{"compound": "clean (-111)-oriented slab of monoclinic HfO2", "system": "etch step CH2F2(g) → CH2F (on 1 Hf and 1 O) + F (on 1 Hf) (CH2F2 breaking its C-F bond), 1.31 nm² cell", "method": "r2SCAN+rVV10", "interatomic F-C distance in the activated complex (bond cleaved by the reaction) [angstrom]": 1.98, "lower bound on the imaginary frequency of the transition state [1/cm]": 323}
{"compound": "clean Si(100)-p(2×2) with buckled dimers", "system": "etch step CH3F(g) → CH3 (on 1 Si) + F (on 1 Si) (CH3F breaking its C-F bond), 1.18 nm² cell", "method": "r2SCAN+rVV10", "interatomic F-C distance in the activated complex (bond cleaved by the reaction) [angstrom]": 1.68, "lower bound on the imaginary frequency of the transition state [1/cm]": 446}